DFT results

DFT (r2SCAN) run on InSnVBr6 in P312, Se incorporated on the Br sublattice, on 1 of 18 sublattice sites finished: unit-cell edge length a = 7.125 Å, unit-cell parameter c = 6.898 Å, mean distance between the dopant and the closest atom = 2.338 Å, change in average atomic volume = -1.048 %
BLYP run on HgGaTeI, isolated sheet (remark: doubtful) finished: ionisation energy = 5.27 eV
DFT (r2SCAN) run on Ti6Al2C (111) in Fm-3m, t_film = 18.9 Å (remark: doubtful: it includes the strain energy of another functional's geometry) finished: surface energy = 1.88 J/m²
DFT-PBEsol run on Y9AgPd5Cu3 in Cm, near configuration finished: density of states within about 0.4 eV of the Fermi energy = 0.692 states/eV per atom
r²SCAN+SOC run on ScPdAg in Cmcm, neutral missing Sc atom, 36-atom host supercell finished: density of states within about 0.4 eV of the Fermi energy = 0.456 states/eV per atom
rVV10 run on TaOI2 in C2/m, isolated sheet, 2-layer slab finished: electron affinity (EA) = 4.22 eV
DFT-PBEsol run on potassium tetrachloroferrate(III) in P21/c (remark: doubtful) finished: effective mass of electrons = 5.46 m0
rVV10 run on IrCo (001) in I41/amd, t_film = 5.6 Å (remark: doubtful: it includes the strain energy of another functional's geometry) finished: surface energy = 3.08 J/m²
DFT-PBEsol run on V4WSn in Cmmm finished: density of states within about 0.4 eV of the Fermi energy = 0.934 states/eV per atom, energy of mixing ΔE_mix (reference states: V5Sn and W5Sn, both in space group Cmmm) = 68.78 meV per atom
DFT (r2SCAN) run on V3Te2 in I4/mmm, Se substituting for Te, 1 in 10 (remark: doubtful: it includes the strain energy of another functional's geometry) finished: substitution energy E_sub = -0.84 eV
DFT (r2SCAN) run on ZrSiO4 in I41/amd finished: unit-cell edge length a = 6.624 Å, unit-cell parameter c = 5.989 Å [lab value: a = 6.616 Å (zircon, X-ray diffraction)]
PET-OMat-S (machine-learned potential) run on Li2Cu2In8AsP3S8 in Pm finished: energy of mixing ΔE_mix (reference states: LiCuIn4As2S4 and LiCuIn4P2S4, both in space group Pmn21) = 1.341 meV per atom
HISS run on ScCuOS (101) in P4/nmm, t_film = 9.9 Å finished: ionisation energy = 5.41 eV
HISS+SOC run on ordered MoS0.5Te1.5 in C2/m, isolated sheet, 2-layer slab finished: computed minimum direct energy gap = 1.345 eV
DFT-PBEsol run on ordered Cd0.4Zn0.6O in Imm2, Ag incorporated on the Cd sublattice, on 1 of 6 sublattice sites finished: total spin magnetic moment of the cell = 0.930 μB, highest spin magnetic moment among all atomic sites = 0.238 μB
DFT (r2SCAN) run on AgSnCrSe3 (110) in Cmcm, t_film = 10.8 Å finished: surface energy = 0.48 J/m²
DFT (r2SCAN) run on CaIn6Sn in P4/mmm, neutral missing Ca atom, 32-atom supercell, elemental reference states finished: formation enthalpy = 1.82 eV
DFT (LDA) run on ordered Ga0.25Al0.75N in P-4m2, neutral missing N atom (next to 2 Al and 2 Ga), 32-atom supercell, elemental reference states (remark: doubtful: it includes the strain energy of another functional's geometry) finished: formation enthalpy = 4.90 eV
PET-OMAD-S (machine-learned potential) run on Zr3Si2Ge in C2/c finished: formation energy = -0.98 eV atom⁻¹
hybrid DFT (HSE06) run on Zr5TaZn4 in P4/mmm, (110) surface, 7.1 Å film finished: computed Eg = 0.00 eV
DFT (LDA) run on Sn5Ge3Si4 in P1, neutral Si vacancy (next to 2 Ge, 1 Si and 1 Sn), 24-atom cell, from the pure elements (remark: doubtful) finished: formation enthalpy = 1.30 eV
DFT (LDA) run on VNiGe in P21/m, (010) surface, 10.1 Å film finished: work function Φ = 4.83 eV
sX-LDA run on CaP4 in P21/c finished: computed widest DOS gap near the Fermi level EF = 0.699 eV, computed energy separation between the highest filled and lowest empty states = 0.699 eV
DFT (r2SCAN) run on Cu2In in Fd-3m, neutral B interstitial, 24-atom cell finished: maximum host-atom displacement = 0.569 Å
r²SCAN+SOC run on BaCuSe2 (100) in P4/nmm, t_film = 9.1 Å finished: work function Φ = 4.70 eV
DFT-PBEsol run on In3BiSe in P21/m finished: GH = 11.97 GPa, aggregate Young's modulus Y (VRH) = 31.04 GPa, Poisson's ratio from the Hill-averaged bulk and shear moduli = 0.296, longitudinal sound velocity vl (polycrystalline) = 2.390 km/s, polycrystalline transverse sound velocity = 1.286 km/s, Debye characteristic temperature from elastic data = 139.1 K
M06-SX run on ordered SnSe0.25S0.75 in Cm finished: strong optical absorption onset E_onset at 10 μm⁻¹ = 1.839 eV, R(589 nm) = 51.02 %, real part of the complex refractive index at 589 nm = 5.643, 589 nm extinction coefficient = 1.400, real part of the complex refractive index at 193 nm = 1.138, 193 nm extinction coefficient = 2.356
hybrid DFT (HSE06) run on ordered CdSe0.5Te0.5 in Pmm2, neutral missing Cd atom (site 1 of 6), 24-atom host supercell (remark: doubtful: the moment doesn't fit the electron count, so bands are partly filled on this k-mesh) finished: computed widest DOS gap near the Fermi level EF = 1.157 eV, computed energy separation between the highest filled and lowest empty states = 0.000 eV, total spin magnetic moment of the cell = 1.25 μB, highest spin magnetic moment among all atomic sites = 0.250 μB
SCAN+rVV10 run on titanium disilicide in C2/c, Pd incorporated on the Si sublattice (12-fold site), on 1 of 20 sublattice sites (remark: doubtful: it includes the strain energy of another functional's geometry) finished: substitution energy E_sub = -0.03 eV
PET-OMat-S (machine-learned potential) run on Sc2PdCu2 in P4/mbm finished: formation energy = -0.42 eV atom⁻¹
HISS run on BaCuBi (110) in I41md, t_film = 8.3 Å finished: computed minimum direct energy gap = 0.982 eV
hybrid DFT (HSE06) run on Nb2Mo3Si10 in Fmmm (remark: doubtful: it includes the strain energy of another functional's geometry) finished: formation energy = -0.52 eV atom⁻¹